Simulation summary

LDA gives the (001) surface of NbPS (Immm) (17.8 Å film) a work function φ of 5.3 eV.

LDA gives hexagonal MoAl5 (10-10) (P6322, #182) (d_slab = 12.7 Å) a work function φ of 4.1 eV.